{"compound": "B-doped diamond (C) with a dopant concentration of 10^16.3 cm⁻³, annealed at 1100 °C after growth at 1100 °C and a hydrogen pressure of 10^−3 bar", "method": "VASP (PBEsol with hybrid band edges)", "remark": "hydrogen from H2 or its compound with the anion, whichever gives it the lower chemical potential", "log₁₀ of the hole density in cm⁻³": 14.51, "dopant chemical potential relative to saturation [eV]": -1.01}
{"compound": "calcite-type GaBO3", "method": "an optimally tuned hybrid (PBE-based)", "short-range HFX fraction α_SR (tuned) [%]": 30.2, "spread of the WF selected for tuning [Å²]": 0.88}